With HSE06 on r2SCAN geometries, we obtain for an O atom (bonded to 1 Ga and 3 Zn; to 1 Ga and 2 Zn without the defect; 2.42 Å from the defect) at an O vacancy (charge +2; the missing O was bonded to 2 Ga and 2 Zn; nearest metals Zn at 2.1 Å, Ga at 2.2 Å, Ga at 2.5 Å, Zn at 2.6 Å and Zn at 3.1 Å) in amorphous ternary oxide containing gallium and zinc in a mole ratio of 1 to 2 (remark: such values missed their lab check; a learned potential made the glass; includes a lasting rearrangement of the glass) an oxygen-17 quadrupolar coupling C_Q of -2.77 MHz. Calculations on an O atom (bonded to 1 In and 3 Zn; 3.64 Å from the defect) at an O vacancy holding one H (charge +1; as H on metal; the missing O was bonded to 2 Ga and 1 Zn; nearest metals Ga at 1.7 Å, Zn at 2.1 Å, Ga at 2.8 Å, Zn at 2.9 Å and In at 3.4 Å) in amorphous In-Ga-Zn oxide (In:Ga:Zn = 2:1:2) with DFT-r2SCAN (remark: such values missed their lab check; a learned potential made the glass; includes a lasting rearrangement of the glass) yield an oxygen-17 quadrupolar coupling C_Q of 2.40 MHz and an electric-field-gradient (EFG) asymmetry η of 0.77. Calculations on an O atom (bonded to 3 In and 1 Zn; 3.68 Å from the defect) at interstitial H (charge +1; as a hydroxyl; nearest metals In at 2.8 Å, Zn at 2.8 Å, In at 2.9 Å, Ga at 3.4 Å and In at 3.7 Å) in amorphous In-Ga-Zn-O (In:Ga:Zn = 10:1:1) with HSE06 on r2SCAN geometries (remark: such values missed their lab check; a learned potential made the glass; includes a lasting rearrangement of the glass) yield an oxygen-17 quadrupolar coupling C_Q of 1.65 MHz. Calculations on an O atom (bonded to 2 In and 2 Zn; 3.67 Å from the defect) at an O vacancy (charge +2; the missing O was bonded to 1 In and 3 Zn; nearest metals In at 1.9 Å, Zn at 2.2 Å, Zn at 2.6 Å, Zn at 3.0 Å and Zn at 3.3 Å) in amorphous In-Zn oxide (In:Zn = 1:1) with DFT-r2SCAN (remark: such values missed their lab check; a learned potential made the glass; includes a lasting rearrangement of the glass) yield an oxygen-17 quadrupolar coupling C_Q of -3.69 MHz and an electric-field-gradient (EFG) asymmetry η of 0.47. With DFT-r2SCAN, we obtain for an O atom (of a hydroxyl; neighbours Zn at 1.97 Å (which has 4 O), In at 2.17 Å (6 O), In at 2.60 Å (6 O); H at 0.975 Å; 0.98 Å from the defect) at interstitial H (charge -1; as a hydroxyl; nearest metals Zn at 2.4 Å, In at 2.6 Å, Ga at 2.6 Å, In at 2.7 Å and In at 2.9 Å) in amorphous In-Ga-Zn-O (In:Ga:Zn = 3:1:1) (remark: such values missed their lab check; a learned potential made the glass; metals trap two of the electrons, and in HSE06 such forms are almost never as stable as charge +1; includes a lasting rearrangement of the glass) an oxygen-17 quadrupolar coupling C_Q of -5.16 MHz and an electric-field-gradient (EFG) asymmetry η of 0.24. Calculations on an O atom (bonded to 1 In, 1 Ga and 1 Zn; 2.95 Å from the defect) at an O vacancy (charge 0; the missing O was bonded to 2 In and 2 Zn; nearest metals In at 1.8 Å, In at 1.9 Å, Zn at 2.0 Å, Zn at 2.6 Å and Ga at 3.7 Å) in amorphous In-Ga-Zn-O (In:Ga:Zn = 5:1:6) with LAK on r2SCAN geometries (remark: such values missed their lab check; a learned potential made the glass) yield an oxygen-17 quadrupolar coupling C_Q of 4.35 MHz. Calculations on an O atom (bonded to 2 Ga and 1 Zn; 3.43 Å from the defect) at interstitial H (charge -1; as a hydroxyl; nearest metals Ga at 2.2 Å, Zn at 2.5 Å, Ga at 2.5 Å, Ga at 2.7 Å and Ga at 3.1 Å) in amorphous Ga-Zn oxide (Ga:Zn = 5:1) with LAK on r2SCAN geometries (remark: such values missed their lab check; a learned potential made the glass; metals trap two of the electrons; includes a lasting rearrangement of the glass) yield an oxygen-17 quadrupolar coupling C_Q of 4.96 MHz. With DFT-r2SCAN, we obtain for an O atom (of a hydroxyl; neighbours Ga at 1.85 Å (which has 4 O), In at 2.15 Å (6 O); H at 0.974 Å; 0.97 Å from the defect) at interstitial H (charge +1; as a hydroxyl; nearest metals Ga at 2.4 Å, In at 2.6 Å, In at 2.7 Å, In at 3.0 Å and Ga at 3.1 Å) in amorphous ternary oxide containing indium and gallium in a mole ratio of 1 to 2 (remark: such values missed their lab check; a learned potential made the glass; the sign means little, as η is near 1) an oxygen-17 quadrupolar coupling C_Q of 7.05 MHz and an electric-field-gradient (EFG) asymmetry η of 0.94. With HSE06 on r2SCAN geometries, we obtain for an O atom (bonded to 1 In, 1 Ga and 1 Zn; to 2 In, 1 Ga and 1 Zn without the defect; 3.61 Å from the defect) at interstitial H (charge -1; as a hydroxyl; nearest metals In at 2.6 Å, Ga at 2.8 Å, In at 2.9 Å, Ga at 3.0 Å and In at 3.1 Å) in amorphous In-Ga-Zn oxide (In:Ga:Zn = 2:3:1) (remark: such values missed their lab check; a learned potential made the glass; metals trap two of the electrons, and in HSE06 such forms are almost never as stable as charge +1; includes a lasting rearrangement of the glass) an oxygen-17 quadrupolar coupling C_Q of 4.56 MHz. With r2SCAN with semicore states, we obtain for an O atom (bonded to 1 Ga and 2 Zn at 1.82 to 2.01 Å) in amorphous In-Ga-Zn-O (In:Ga:Zn = 1:4:1) (pristine structure from quench run 3) (remark: such values missed their lab check; a learned potential made the glass) an oxygen-17 quadrupolar coupling C_Q of -3.28 MHz. Calculations on an O atom (bonded to 2 In and 1 Ga; 3.81 Å from the defect) at an O vacancy holding one H (charge -1; as H on metal; the missing O was bonded to 2 In, 1 Ga and 1 Zn; nearest metals Ga at 2.1 Å, In at 2.1 Å, Zn at 2.5 Å, In at 2.5 Å and In at 3.6 Å) in amorphous In-Ga-Zn-O (In:Ga:Zn = 3:2:1) with HSE06 on r2SCAN geometries (remark: such values missed their lab check; a learned potential made the glass; metals trap two of the electrons, and in HSE06 such forms are almost never as stable as charge +1; includes a lasting rearrangement of the glass) yield an oxygen-17 quadrupolar coupling C_Q of 5.77 MHz. Calculations on an O atom (bonded to 4 Zn; to 1 In and 3 Zn without the defect; 3.13 Å from the defect) at an O vacancy (charge +2; the missing O was bonded to 2 In and 2 Zn; nearest metals In at 2.4 Å, Zn at 2.5 Å, Zn at 2.7 Å, In at 2.8 Å and Zn at 2.9 Å) in amorphous ternary oxide containing indium and zinc in a mole ratio of 1 to 2 with LAK on r2SCAN geometries (remark: such values missed their lab check; a learned potential made the glass; includes a lasting rearrangement of the glass) yield an oxygen-17 quadrupolar coupling C_Q of 4.97 MHz. With LAK on r2SCAN geometries, we obtain for an O atom (neighbours Ga at 1.78 Å (which has 4 O), Ga at 1.86 Å (4 O), Ga at 2.10 Å (5 O); 2.37 Å from the defect) at an O vacancy holding one H (charge +1; as H on metal; the missing O was bonded to 3 Ga; nearest metals Ga at 1.9 Å, Ga at 2.2 Å, Ga at 2.2 Å, Ga at 3.2 Å and Ga at 3.4 Å) in amorphous-phase Ga2O3 (remark: such values missed their lab check; a learned potential made the glass) an oxygen-17 quadrupolar coupling C_Q of 5.24 MHz and an electric-field-gradient (EFG) asymmetry η of 0.64. With LAK on r2SCAN geometries, we obtain for an O atom (bonded to 4 Zn at 1.93 to 2.08 Å) in amorphous ternary oxide containing gallium and zinc in a mole ratio of 1 to 5 (pristine structure from quench run 4) (remark: such values missed their lab check; a learned potential made the glass) an oxygen-17 quadrupolar coupling C_Q of 3.51 MHz. Calculations on an O atom (bonded to 1 In, 1 Ga and 2 Zn; 3.64 Å from the defect) at an O vacancy (charge +2; the missing O was bonded to 1 In, 1 Ga and 2 Zn; nearest metals Zn at 2.1 Å, Zn at 2.3 Å, Ga at 2.3 Å, In at 2.6 Å and Ga at 2.9 Å) in amorphous In-Ga-Zn-O (In:Ga:Zn = 1:1:4) with DFT-r2SCAN (remark: such values missed their lab check; a learned potential made the glass; the sign means little, as η is near 1) yield an oxygen-17 quadrupolar coupling C_Q of -2.40 MHz and an electric-field-gradient (EFG) asymmetry η of 0.90. With HSE06 on r2SCAN geometries, we obtain for an O atom (bonded to 1 Ga and 2 Zn; 3.88 Å from the defect) at an O vacancy (charge +2; the missing O was bonded to 1 Ga and 2 Zn; nearest metals Zn at 1.8 Å, Ga at 2.4 Å, Zn at 2.5 Å, Zn at 2.7 Å and Ga at 2.8 Å) in amorphous In-Ga-Zn-O (In:Ga:Zn = 1:3:6) (remark: such values missed their lab check; a learned potential made the glass; includes a lasting rearrangement of the glass) an oxygen-17 quadrupolar coupling C_Q of 4.59 MHz. Calculations on an O atom (bonded to 1 Ga and 3 Zn; 3.60 Å from the defect) at interstitial H (charge -1; as a hydroxyl; nearest metals Zn at 2.2 Å, Ga at 2.5 Å, Zn at 2.5 Å, Zn at 2.7 Å and Ga at 3.0 Å) in amorphous Ga-Zn oxide (Ga:Zn = 1:1) with HSE06 on r2SCAN geometries (remark: such values missed their lab check; a learned potential made the glass; metals trap two of the electrons) yield an oxygen-17 quadrupolar coupling C_Q of 4.42 MHz. With LAK on r2SCAN geometries, we obtain for an O atom (bonded to 4 In; 2.62 Å from the defect) at an O vacancy holding one H (charge +1; as H on metal; the missing O was bonded to 4 In; nearest metals In at 2.1 Å, In at 2.3 Å, In at 2.5 Å, In at 2.6 Å and Ga at 3.3 Å) in amorphous In-Ga-Zn-O (In:Ga:Zn = 4:1:1) (remark: such values missed their lab check; a learned potential made the glass; the sign means little, as η is near 1) an oxygen-17 quadrupolar coupling C_Q of -2.60 MHz. Calculations on an O atom (bonded to 1 In and 2 Ga; to 3 Ga without the defect; 3.32 Å from the defect) at an O vacancy (charge 0; the missing O was bonded to 1 In and 2 Ga; nearest metals Ga at 1.4 Å, Ga at 1.5 Å, In at 3.3 Å, In at 3.4 Å and Ga at 3.5 Å) in amorphous In-Ga-Zn-O (In:Ga:Zn = 1:2:1) with HSE06 on r2SCAN geometries (remark: such values missed their lab check; a learned potential made the glass; includes a lasting rearrangement of the glass) yield an oxygen-17 quadrupolar coupling C_Q of 3.42 MHz. Calculations on an O atom (bonded to 1 In and 2 Ga at 1.82 to 2.16 Å) in amorphous In-Ga oxide (In:Ga = 2:1) (defect-free, quenched sample 5) with r2SCAN with semicore states (remark: such values missed their lab check; a learned potential made the glass) yield an oxygen-17 quadrupolar coupling C_Q of 5.58 MHz. With LAK on r2SCAN geometries, we obtain for an O atom (bonded to 2 Ga and 1 Zn; 3.53 Å from the defect) at an O vacancy (charge 0; the missing O was bonded to 1 In, 2 Ga and 1 Zn; nearest metals In at 1.6 Å, Ga at 2.0 Å, Zn at 2.1 Å, Ga at 2.2 Å and Zn at 3.6 Å) in amorphous In-Ga-Zn oxide (In:Ga:Zn = 1:3:2) (remark: such values missed their lab check; a learned potential made the glass) an oxygen-17 quadrupolar coupling C_Q of 5.44 MHz. With DFT-r2SCAN, we obtain for an O atom (neighbours Ga at 1.91 Å (which has 5 O), Ga at 2.02 Å (4 O), In at 2.12 Å (6 O), In at 2.43 Å (7 O); 2.51 Å from the defect) at an O vacancy with one H 2.1 Å away (charge -1; as H on metal; the missing O was bonded to 2 Ga and 1 Zn; the metals nearest to the vacant site are Ga at 1.6 Å, Zn at 1.9 Å, Ga at 1.9 Å, Ga at 2.7 Å and Zn at 3.4 Å) in amorphous In-Ga-Zn-O (In:Ga:Zn = 2:1:1) (remark: such values missed their lab check; a learned potential made the glass; it may ionize in a larger cell; metals trap two of the electrons, and in HSE06 such forms are almost never as stable as charge +1) an oxygen-17 quadrupolar coupling C_Q of 3.10 MHz and an electric-field-gradient (EFG) asymmetry η of 0.61. With DFT-r2SCAN, we obtain for an O atom (bonded to 3 In and 1 Ga; 2.84 Å from the defect) at an O vacancy holding two H (charge 0; as two H on metals; the missing O was bonded to 1 Ga and 3 Zn; nearest metals Zn at 1.9 Å, Zn at 2.0 Å, Zn at 2.5 Å, Ga at 3.2 Å and Zn at 3.3 Å) in amorphous In-Ga-Zn-O (In:Ga:Zn = 2:1:3) (remark: such values missed their lab check; a learned potential made the glass; the sign means little, as η is near 1) an oxygen-17 quadrupolar coupling C_Q of -3.19 MHz and an electric-field-gradient (EFG) asymmetry η of 0.98. Calculations on an O atom (bonded to 3 In and 1 Ga; 3.11 Å from the defect) at an O vacancy (charge 0; the missing O was bonded to 2 In and 1 Ga; nearest metals In at 1.6 Å, Ga at 1.6 Å, In at 2.3 Å, In at 3.2 Å and Ga at 3.5 Å) in amorphous ternary oxide containing indium and gallium in a mole ratio of 3 to 1 with LAK on r2SCAN geometries (remark: such values missed their lab check; a learned potential made the glass) yield an oxygen-17 quadrupolar coupling C_Q of 2.95 MHz. Calculations on an O atom (bonded to 3 Ga; 3.51 Å from the defect) at an O vacancy (charge 0; the missing O was bonded to 3 Ga; nearest metals Ga at 1.4 Å, Ga at 1.9 Å, Ga at 2.7 Å, Zn at 3.2 Å and Ga at 3.5 Å) in amorphous ternary oxide containing gallium and zinc in a mole ratio of 2 to 1 with DFT-r2SCAN (remark: such values missed their lab check; a learned potential made the glass) yield an oxygen-17 quadrupolar coupling C_Q of 4.20 MHz and an electric-field-gradient (EFG) asymmetry η of 0.62. With LAK on r2SCAN geometries, we obtain for an O atom (bonded to 3 In at 2.06 to 2.25 Å) in amorphous-phase In2O3 (pristine structure from quench run 7) (remark: such values missed their lab check; a learned potential made the glass) an oxygen-17 quadrupolar coupling C_Q of 4.56 MHz. With LAK on r2SCAN geometries, we obtain for an O atom (bonded to 2 In and 2 Ga at 1.91 to 2.19 Å) in amorphous ternary oxide containing indium and gallium in a mole ratio of 1 to 5 (pristine structure from quench run 6) (remark: such values missed their lab check; a learned potential made the glass) an oxygen-17 quadrupolar coupling C_Q of 3.70 MHz. Calculations on an O atom (bonded to 4 In at 2.06 to 2.42 Å) in amorphous ternary oxide containing indium and zinc in a mole ratio of 5 to 1 (pristine structure from quench run 6) with LAK on r2SCAN geometries (remark: such values missed their lab check; a learned potential made the glass) yield an oxygen-17 quadrupolar coupling C_Q of 3.16 MHz. Calculations on an O atom (bonded to 2 In and 2 Zn; 3.85 Å from the defect) at an O vacancy (charge +2; the missing O was bonded to 4 Zn; nearest metals Zn at 1.8 Å, Zn at 1.9 Å, Zn at 2.0 Å, Zn at 2.1 Å and Zn at 3.0 Å) in amorphous ternary oxide containing indium and zinc in a mole ratio of 1 to 3 with LAK on r2SCAN geometries (remark: such values missed their lab check; a learned potential made the glass) yield an oxygen-17 quadrupolar coupling C_Q of -3.00 MHz. Calculations on an O atom (bonded to 3 In and 1 Zn; 2.72 Å from the defect) at interstitial H (charge -1; as H on metal; nearest metals In at 1.9 Å, In at 2.0 Å, Zn at 2.3 Å, Zn at 2.8 Å and In at 3.2 Å) in amorphous In-Ga-Zn-O (In:Ga:Zn = 3:1:2) with HSE06 on r2SCAN geometries (remark: such values missed their lab check; a learned potential made the glass; usually not the lowest form at this charge) yield an oxygen-17 quadrupolar coupling C_Q of 3.98 MHz. With LAK on r2SCAN geometries, we obtain for an O atom (bonded to 3 In; 2.81 Å from the defect) at interstitial H (charge +1; as a hydroxyl; nearest metals Ga at 2.5 Å, In at 2.7 Å, In at 2.7 Å, Ga at 2.8 Å and In at 3.1 Å) in amorphous ternary oxide containing indium and gallium in a mole ratio of 1 to 1 (remark: such values missed their lab check; a learned potential made the glass) an oxygen-17 quadrupolar coupling C_Q of 4.94 MHz. Calculations on an O atom (bonded to 3 In; to 4 In without the defect; 2.47 Å from the defect) at an O vacancy holding two H (charge +2; as one H on metal and a hydroxyl; the missing O was bonded to 4 In; nearest metals In at 2.1 Å, In at 2.3 Å, In at 2.3 Å, In at 2.7 Å and Zn at 3.7 Å) in amorphous ternary oxide containing indium and zinc in a mole ratio of 2 to 1 with DFT-r2SCAN (remark: such values missed their lab check; a learned potential made the glass) yield an oxygen-17 quadrupolar coupling C_Q of 5.13 MHz and an electric-field-gradient (EFG) asymmetry η of 0.48.